tetragonal ordered AlAs0.5P0.5 (P-4m2) by GGA-PBEsol => maximum zone-centre vibrational frequency of the computational cell 412.8 cm-1, mixing energy relative to AlP and AlAs in the F-43m structure 6.867 meV/atom
zinc-blende aluminum arsenide by GGA-PBEsol => maximum zone-centre vibrational frequency of the computational cell 383.0 cm-1
InBP2 (P-4m2) by GGA-PBEsol => maximum zone-centre vibrational frequency of the computational cell 635.8 cm-1
orthorhombic BaSrPd4As4 (Cmmm) by PET-OMat-S (machine-learned potential) => maximum zone-centre vibrational frequency of the computational cell 177.9 cm-1